Calculated properties

| compound | space group | system | functional | remark | result |
|---|---|---|---|---|---|
| reaction SiH3CH3* → CH3* + SiH3* on Co/Si-terminated CoSi(100) precovered with 1.9 (EtCp) per nm² | - | 1.56 nm² cell | rev-vdW-DF2 | this method missed its lab check on clean surfaces' barriers | reverse activation barrier from the separately adsorbed products 1.11 eV; energy of the transition state relative to the gas-phase reactant -0.22 eV |
| bare, unpassivated (101̄0) GaN | - | N atom (bonded to N and O) of intact adsorbed N2O, coverage 1.01 per nm² | r²SCAN ΔSCF on r²SCAN+rVV10 geometries | its lab check passed, but had no case like this; less sure, as electrons probably drifted into a level that the hole pulls down | core-level N 1s binding energy (from the vacuum level of the adsorbate-free surface, calibrated to one measured line) 405.40 eV; core-level N 1s binding-energy shift (relative to the substrate's own line) 3.61 eV; final-state (screening) part of the N 1s shift (relative to the substrate's own line) 1.21 eV |
| uncovered (111) face of platinum | - | Al atom (in C4H10AlO; bonded to O and C, and to 2 Pt of the surface) of the adsorbed product of the step AlMe2(OiPr) → AlMe(OiPr)* + Me*, coverage 0.94 per nm² | r²SCAN on r²SCAN+rVV10 geometries | the program warned about the relaxation's electronic state; the product may have lower forms | Bader charge of Al (ground state) 2.25 e; Bader charge of Al (with the core hole, counting its charge) 1.96 e; adsorbate's gain of Bader electrons with the core hole (which overstates the charge transfer) 1.13 |
| TaC | Fm-3m | S trapped at a vacancy of C, S next to 6 Ta and 12 C | RPBE on rescaled r²SCAN geometries | not checked against measurements; the small cell strains the interstitial, raising its energy | binding energy of interstitial S to the vacancy (positive if they attract, without zero-point energy) 5.52 eV; binding energy of interstitial S to the vacancy (positive if they attract, with zero-point energy from r2SCAN) 5.52 eV |